Calculated properties

* cadmium diarsenide (CdAs2) (Pna21, No. 33): r2SCAN density 5.284 g/cm³, mean distance to the nearest neighbour 2.483 Å, lattice constant a 10.36 Å, lattice constant b 5.702 Å, lattice constant c 5.580 Å, mean distance from the As site to its 2 nearest neighbours 2.428 Å [experimental value: CdAs2 (tetragonal, I4122): density = 5.88 g/cm³]
* YC8 (P6/mmm, No. 191): r2SCAN density 3.296 g/cm³, mean distance to the nearest neighbour 1.560 Å, lattice constant a 4.994 Å, lattice constant c 4.315 Å, mean distance from the Y site to its 12 nearest neighbours 2.601 Å
* hafnium(IV) sulfide (HfS2) (Pnma, No. 62): HSE06 density 7.590 g/cm³, mean distance to the nearest neighbour 2.631 Å, lattice constant a 6.770 Å, lattice constant b 3.861 Å, lattice constant c 8.123 Å, mean distance from the S site to its first shell of neighbours 2.647 Å [experimental value: HfS2 (hexagonal, P-3m1): density = 6.03 g/cm³ (theoretical density)]
* RbLiO (F-43m, No. 216): HSE06 density 3.191 g/cm³, mean distance to the nearest neighbour 2.636 Å, lattice constant a 6.088 Å, mean distance from the Li site to its 4 nearest neighbours 2.636 Å
* ZrSeTe (C2/m, No. 12): r²SCAN+rVV10 density 5.771 g/cm³, mean distance to the nearest neighbour 2.756 Å, lattice constant a 14.51 Å, lattice constant b 3.894 Å, lattice constant c 6.733 Å, β of the conventional cell 115.7 °
* ordered MgSe0.5S0.5 (P3m1, No. 156), periodic 1/1 multilayer: r2SCAN density 2.724 g/cm³, mean distance to the nearest neighbour 2.480 Å, lattice constant a 4.117 Å, lattice constant c 6.630 Å, mean distance from Se to its 4 nearest neighbours 2.548 Å, mean distance from S to its 4 nearest neighbours 2.473 Å
* In2Al2N3As (Pmm2, No. 25): r2SCAN density 5.422 g/cm³, mean distance to the nearest neighbour 2.060 Å, lattice constant a 3.417 Å, lattice constant b 3.585 Å, lattice constant c 10.02 Å, mean distance from the In site to its first shell of neighbours 2.182 Å
* niobium digermanide (NbGe2) (I4/mmm, No. 139): r2SCAN density 8.123 g/cm³, mean distance to the nearest neighbour 2.769 Å, lattice constant a 3.385 Å, lattice constant c 8.499 Å, mean distance from the Nb site to its 10 nearest neighbours 2.786 Å [experimental value: NbGe2 (CrSi2 type, P6222): density = 8.295 g/cm³ (X-ray density)]
* ScZn3AlO6 (R3m, No. 160): r2SCAN density 4.922 g/cm³, mean distance to the nearest neighbour 1.943 Å, lattice constant a 3.216 Å, lattice constant c 41.13 Å, mean distance from the Al site to its 5 nearest neighbours 1.869 Å
* niobium indium carbide (Nb2InC) (R-3m, No. 166): r2SCAN density 8.142 g/cm³, mean distance to the nearest neighbour 2.404 Å, lattice constant a 3.188 Å, lattice constant c 21.74 Å, mean distance from the Nb site to its 3 nearest neighbours 2.185 Å [experimental value: Nb2InC (P63/mmc): density = 8.29 g/cm³ (X-ray diffraction)]
* TiNb5N6 (P-62m): r2SCAN density 7.888 g/cm³, mean distance to the nearest neighbour 2.188 Å, lattice constant a 5.135 Å, lattice constant c 5.499 Å, mean distance from the Ti site to its 6 nearest neighbours 2.183 Å
* LaIrCu (P-6m2, No. 187): r2SCAN density 10.36 g/cm³, mean distance to the nearest neighbour 2.700 Å, lattice constant a 4.263 Å, lattice constant c 4.019 Å, mean distance from the Cu site to its 3 nearest neighbours 2.462 Å